Calculated properties

hexagonal Ru (ruthenium) (P6₃/mmc), atomic Cl_ads on the (0001) face, chlorine bonded to 3 terrace ruthenium atoms in an fcc hollow in the middle of the terrace, one adsorbate per 8.1 Å of step, for the close-packed B step with a triangular microfacet on unreconstructed vicinal (011̄9), terraces of mean width 10.5 Å separated by alternating A and B steps by PBEsol (remark: converged only to about 0.04 eV) -> change in the work function from the clean surface's -0.08 eV
Cu (Fm-3m), solute Sn on the (111) surface, unreconstructed, with the A step (close-packed, with a square microfacet), on the vicinal (557) surface with terraces 12.4 Å wide, one Sn per 7.6 Å of step, with Sn in place of a step-edge Cu atom by PBEsol (remark: converged only to about 0.04 eV) -> change in the work function from the clean surface's 0.03 eV